DFT results

1. the reaction CH3CH2OH* → CH3CH2O* + H* on Ru(0001) precovered with 1.3 cod per nm², 1.59 nm² cell, cod: 1,5-cyclooctadiene: RPBE//rev-vdW-DF2 (remark: the reactant is unbound in this method, so this means little) activation energy (Ea) relative to the adsorbed reactant state 0.71 eV
2. elementary step CH₃OH* → CH₂OH* + H* on the Ir(111) surface precovered by 2.5 Me-amd nm⁻², 1.61 nm² cell, Me-amd: N,N'-dimethylacetamidinate: optB88-vdW//rev-vdW-DF2 (remark: the same calculation in rev-vdW-DF2 missed its lab check on clean surfaces' barriers) activation energy (Ea) relative to the adsorbed reactant state 0.94 eV, ETS − E(separately adsorbed products) 0.89 eV, transition-state energy referenced to the vapour-phase reactant 0.14 eV
3. CNH₂* dissociation to CNH* and H* on Mo/Si-terminated t-MoSi₂(110): RPBE//rev-vdW-DF2 activation energy (Ea) relative to the adsorbed reactant state 1.23 eV
4. Ni(CO)₄* → Ni(CO)₃* + CO* on Si-terminated NiSi₂(111) with 15.6 preadsorbed Si atoms/nm², 1.15 nm² surface supercell: r2SCAN+rVV10//rev-vdW-DF2 (remark: the same calculation in rev-vdW-DF2 missed its lab check on clean surfaces' barriers) activation energy (Ea) relative to the adsorbed reactant state 0.66 eV, ETS − E(separately adsorbed products) 0.56 eV, transition-state energy referenced to the vapour-phase reactant 0.31 eV
5. reaction Ni(iPr-dad)2* → Ni(CH3CH(CH3)NCHCHNC(CH3)CH3)(iPr-dad)* + H* on Al/Ni-terminated NiAl(110) precovered with 1.8 CH3CH(CH2)CH3 per nm², 1.64 nm² cell, iPr-dad: 1,4-diisopropyl-1,4-diazabutadiene: r2SCAN+rVV10//rev-vdW-DF2 (remark: the same calculation in rev-vdW-DF2 missed its lab check on clean surfaces' barriers) activation energy (Ea) relative to the adsorbed reactant state 0.85 eV, change in apparent activation energy relative to the clean surface, both measured from the gas phase 0.53 eV
6. reaction CH₃NH₂* → CH₂NH₂* + H* on Al-terminated D023-ZrAl₃(110): r2SCAN+rVV10//rev-vdW-DF2 (remark: the same calculation in rev-vdW-DF2 missed its lab check) activation energy (Ea) relative to the adsorbed reactant state 1.62 eV, transition-state energy referenced to the vapour-phase reactant 0.37 eV
7. the reaction SiH3CH3* → SiH2CH3* + H* on Si-terminated tetragonal WSi2(112) precovered with 4.8 CH3 per nm², 1.24 nm² cell: optB88-vdW//rev-vdW-DF2 (remark: the same calculation in rev-vdW-DF2 missed its lab check on clean surfaces' barriers; the surface itself rearranges; the layer rearranges into a higher form than its reference, and a lower one may exist; the barrier may be too low, as DFT didn't follow the whole path; DFT didn't follow the whole path) activation energy (Ea) relative to the adsorbed reactant state 0.90 eV, ETS − E(separately adsorbed products) 1.11 eV, transition-state energy referenced to the vapour-phase reactant 0.59 eV
8. (CH₃)₂NNH₂* dissociation to CH₃N(CH₂)NH₂* and H* on the Rh(111) surface with 1.9 preadsorbed EtCp ligands per nm², 1.57 nm² surface supercell: r2SCAN+rVV10//rev-vdW-DF2 (remark: the same calculation in rev-vdW-DF2 missed its lab check on clean surfaces' barriers; the slab's lower magnetic state isn't used) activation energy (Ea) relative to the adsorbed reactant state 0.73 eV
9. the reaction SiH2Br2* → SiHBr2* + H* on Si-terminated ZrSi2(021) (axes c < a < b): rev-vdW-DF2 (remark: this method missed its lab check) activation energy (Ea) relative to the adsorbed reactant state 0.10 eV, transition-state energy referenced to the vapour-phase reactant -0.44 eV
10. dissociation of adsorbed AlH(CH₃)₂ into Al(CH₃)₂* and H* on Al-terminated Al₃Ti(110) bearing 3.6 CH₃CH(CH₃)O per nm², 1.4 nm² surface supercell: RPBE//rev-vdW-DF2 (remark: the layer rearranges into a higher form than its reference, and a lower one may exist; an adsorbed state may be short-lived; the barrier may be too low, as DFT didn't follow the whole path; the reactant is unbound in this method, so this means little) activation energy (Ea) relative to the adsorbed reactant state 1.15 eV
11. adsorbed CH₃OH splitting into adsorbed CH₃ and OH on the η2-CuAl(001) slab (Al/Cu-terminated, axes b < c < a): rev-vdW-DF2 (remark: this method missed its lab check) activation energy (Ea) relative to the adsorbed reactant state 1.21 eV, transition-state energy referenced to the vapour-phase reactant 0.23 eV
12. N₂H₄* → NH₂NH* + H* on Mo(110) precovered with 5.3 Cl/nm², 1.12 nm² surface supercell: RPBE//rev-vdW-DF2 (remark: the layer rearranges into a higher form than its reference, and a lower one may exist) activation energy (Ea) relative to the adsorbed reactant state 0.77 eV, ETS − E(separately adsorbed products) 1.60 eV, change in apparent activation energy relative to the clean surface, both measured from the gas phase 0.49 eV
13. CH3CH(CH2)CH3 ligand loss, Al(CH3CH(CH2)CH3)2(C5H4Et)(ads) → Al(CH3CH(CH2)CH3)(C5H4Et)(ads) + CH3CH(CH2)CH3(ads), on the mixed Al/Ru-terminated RuAl(110) surface: optB88-vdW//rev-vdW-DF2 (remark: the same calculation in rev-vdW-DF2 missed its lab check; an adsorbate's ring lies on the surface, and has nearly left its metal) activation energy (Ea) relative to the adsorbed reactant state 0.30 eV
14. surface dissociation step SiF₃* + * → SiF₂* + F* on Co/Si-terminated CoSi₂(110): r2SCAN+rVV10//rev-vdW-DF2 (remark: the same calculation in rev-vdW-DF2 missed its lab check) activation energy (Ea) relative to the adsorbed reactant state 0.54 eV
15. the reaction MoH2(NH3)Cp2* → MoH(NH3)Cp2* + H* on Mo/N-terminated β-Mo2N(001): optB88-vdW//rev-vdW-DF2 (remark: the same calculation in rev-vdW-DF2 missed its lab check; an adsorbate's ring lies on the surface, and has nearly left its metal; the barrier may be far too high, as the path may not begin at the reactant's lowest pose) activation energy (Ea) relative to the adsorbed reactant state 0.75 eV
16. the reaction ScCp3* → ScCp2* + (Cp)* on Al/Sc-terminated Al3Sc(111) precovered with 6.9 H per nm², 2.03 nm² cell: r2SCAN+rVV10//rev-vdW-DF2 (remark: the same calculation in rev-vdW-DF2 missed its lab check on clean surfaces' barriers; the surface itself rearranges; the search may have missed a lower arrangement of the layer; only an estimate, as no saddle converged) activation energy (Ea) relative to the adsorbed reactant state 0.28 eV
17. surface reaction Ta(CH₃)₃Cl₂(a) → Ta(CH₃)₃Cl(a) + Cl(a) on the Al termination of Al₃Ta(110) in the presence of 17.2 preadsorbed Al atoms per nm², 1.4 nm² surface supercell: RPBE//rev-vdW-DF2 (remark: the reactant is unbound in this method, so this means little) activation energy (Ea) relative to the adsorbed reactant state 0.70 eV
18. reaction SiH₃Cl* → SiH₂Cl* + H* on Ru/Si-terminated CsCl-type RuSi(110) with 3.1 PF₃ per nm² preadsorbed, 0.97 nm² surface supercell: r2SCAN+rVV10//rev-vdW-DF2 (remark: the same calculation in rev-vdW-DF2 missed its lab check on clean surfaces' barriers; it may split as it lands) activation energy (Ea) relative to the adsorbed reactant state 0.25 eV
19. MoCl₅* → MoCl₄* + Cl* on H-precovered, Si-terminated Mo₃Si(110) (14.8 H/nm²), 1.35 nm² surface supercell: RPBE//rev-vdW-DF2 (remark: the layer rearranges into a higher form than its reference, and a lower one may exist; a lower path, on which other bonds change too, may exist) activation energy (Ea) relative to the adsorbed reactant state 0.30 eV, change in apparent activation energy relative to the clean surface, both measured from the gas phase 0.69 eV
20. splitting of surface-bound Al(CH₃)₂Cl into surface-bound Al(CH₃)₂ and Cl on the Al/Rh-terminated (110) face of RhAl already carrying 11.9 adsorbed fluorine atoms per square nanometer, 1.01 nm² surface supercell: rev-vdW-DF2 (remark: this method missed its lab check on clean surfaces' barriers; the surface itself rearranges; the layer rearranges into a higher form than its reference, and a lower one may exist; an adsorbed state may be short-lived; it may split as it lands; the layer has a lower arrangement that the search missed; may include a further rebuilding of the surface) activation energy (Ea) relative to the adsorbed reactant state 0.18 eV
21. reaction PtCl2(CO)2* → PtCl2(CO)* + CO* on Si-terminated PtSi(011) (axes b < a < c) precovered with 2.5 H per nm², 1.58 nm² surface supercell: r2SCAN+rVV10//rev-vdW-DF2 (remark: the same calculation in rev-vdW-DF2 missed its lab check on clean surfaces' barriers; a pose with a barely broken bond is lower; an adsorbed state may be short-lived; it may split as it lands; a lower path, on which other bonds change too, may exist) activation energy (Ea) relative to the adsorbed reactant state 0.37 eV
22. Ti(C₆H₆)₂* → Ti(C₆H₆)* + C₆H₆* on C54-TiSi₂(111) (Si-terminated) with 3.9 N(CH₃)₂/nm² preadsorbed, 1.82 nm² surface supercell: RPBE//rev-vdW-DF2 (remark: the barrier may be too high, as the path starts above the reactants' lowest state; the layer rearranges into a higher form than its reference, and a lower one may exist; the search may have missed a lower arrangement of the layer; DFT didn't follow the whole path; the reactant is unbound in this method, so this means little) activation energy (Ea) relative to the adsorbed reactant state 3.59 eV
23. dissociation step *CH₂NH → *CH₂ + *NH on the (0001) facet of Ti₅Si₃ terminated by both Si and Ti: optB88-vdW//rev-vdW-DF2 (remark: the same calculation in rev-vdW-DF2 missed its lab check; the program warned about an electronic state) activation energy (Ea) relative to the adsorbed reactant state 0.75 eV, transition-state energy referenced to the vapour-phase reactant -1.99 eV
24. the reaction SiH2SiH2* → 2 SiH2* on Ni-terminated δ-Ni2Si(100) (axes b < a < c) precovered with 13.4 Si per nm², 1.05 nm² cell: RPBE//rev-vdW-DF2 (remark: the surface itself rearranges; the barrier may be too high, as the path starts above the reactants' lowest state; the saddle has no imaginary mode on a rigid slab) activation energy (Ea) relative to the adsorbed reactant state 1.09 eV